Computed values

1. amorphous Ge32S68: r2SCAN+rVV10 (remark: a learned potential made the glass; this method failed its lab check; its conductivities tend to be low) kAF (T = 300 K) 0.209 W/(m K), thermal diffusivity α at 300 K 0.166 mm²/s
2. amorphous SiO2-Ta2O5-TiO2 (molar ratio 87.1:7.5:5.4): a learned potential ρ_mass 2.905 g/cm³, number density (ρN) 64.301 atoms/nm³, mean cation coordination number 4.163
3. amorphous Se56Ge44: r2SCAN with HSE06's shift (remark: a learned potential made the glass) n at 1550 nm 3.069
4. amorphous Se47Te39P14: r2SCAN+rVV10 (remark: a learned potential made the glass) harmonic lattice specific heat CV at 500 K 0.268 kJ/(kg K), harmonic lattice specific heat CV at 600 K 0.270 kJ/(kg K)
5. amorphous Hf83Y12Si5 oxide: r2SCAN with HSE06's shift (remark: a learned potential made the glass) calculated Eg (Tauc) 5.519 eV, n at 633 nm 2.057
6. amorphous TiO2-HfO2-Ta2O5-Nb2O5 (molar ratio 38.5:37.3:16.1:8.1): r2SCAN+rVV10 (remark: a learned potential made the glass) mass density ρm 6.644 g/cm³, modulus of elasticity 107.871 GPa, mean cation coordination number 5.844, average bond length d_avg 2.003 Å, formation energy -3.273 eV per atom
7. amorphous Si72N28 at 2.377 g/cm³: r2SCAN+rVV10 (remark: a learned potential made the glass) system pressure -3.1 GPa
8. amorphous SiO2-P2O5-La2O3 (molar ratio 87.6:6.7:5.6): r2SCAN+rVV10 (remark: a learned potential made the glass) harmonic lattice specific heat CV at 500 K 0.830 kJ/(kg K), harmonic lattice specific heat CV at 600 K 0.883 kJ/(kg K)
9. amorphous Al2O3-SiO2-B2O3 (molar ratio 41.1:45:14): r2SCAN+rVV10 (remark: a learned potential made the glass) harmonic lattice specific heat CV at 100 K 0.259 kJ/(kg K), harmonic lattice specific heat CV at 150 K 0.422 kJ/(kg K), harmonic lattice specific heat CV at 200 K 0.564 kJ/(kg K), harmonic lattice specific heat CV at 250 K 0.684 kJ/(kg K), harmonic lattice specific heat CV at 300 K 0.784 kJ/(kg K), harmonic lattice specific heat CV at 400 K 0.931 kJ/(kg K)
10. amorphous Si69Zr24B7 oxide: r2SCAN+rVV10 (remark: a learned potential made the glass; the cells have voids) harmonic lattice specific heat CV at 100 K 0.237 kJ/(kg K), harmonic lattice specific heat CV at 150 K 0.364 kJ/(kg K), harmonic lattice specific heat CV at 200 K 0.468 kJ/(kg K), harmonic lattice specific heat CV at 250 K 0.555 kJ/(kg K), harmonic lattice specific heat CV at 300 K 0.627 kJ/(kg K), harmonic lattice specific heat CV at 400 K 0.735 kJ/(kg K)
11. amorphous As30Te26Ge24S20: r2SCAN+rVV10 (remark: a learned potential made the glass; this method failed its lab check; its conductivities tend to be low) kAF (T = 300 K) 0.152 W/(m K), thermal diffusivity α at 300 K 0.113 mm²/s
12. amorphous Nb2O5-TiO2-TeO2 (molar ratio 21.2:8.5:70.3): r2SCAN+rVV10 (remark: a learned potential made the glass) dens. 5.15 g/cm³